Q: What does DFT-PBEsol give for CsZnBr3 (space group P6_3/mmc)?
A: The low-frequency dielectric constant is 10.6.